Crystal	Space group	Theory	Average volume per atom [A^3/atom]
In3Ga2AlN6	P3m1	PBEsol	13.2
TaNbO5	I4mm	PBEsol	18.7